Simulation summary

Ca$_2$GeO$_4$ (space group Pbam), at the lattice parameters of Ca$_2$SnO$_4$
functional: DFT-PBEsol
lowest zone-center optical phonon frequency (negative if imaginary): -141.5 cm⁻¹
one-third of the trace of the high-frequency dielectric tensor: 4.119
static refractive index n(0) averaged over directions: 2.030

ordered PbS$_{0.25}$Se$_{0.75}$ (space group R$\bar{3}$m)
functional: DFT-r2SCAN
lowest zone-center optical phonon frequency (negative if imaginary): 27.51 cm⁻¹

Heusler Fe$_2$GaV, (001) biaxial strain, ε$_∥$ = -2.25%, ε$_⊥$ = 0
functional: DFT-r2SCAN
lowest zone-center optical phonon frequency (negative if imaginary): 243.9 cm⁻¹

Hf$_3$C$_2$ (space group P$\bar{3}$m1), at the lattice parameters of Sc$_3$C$_2$
functional: PET-MAD-S 1.6 (machine-learned potential)
remark: doubtful: it relaxed to a cell whose proportions differ from the given one's by over 8%
lowest zone-center optical phonon frequency (negative if imaginary): 95.77 cm⁻¹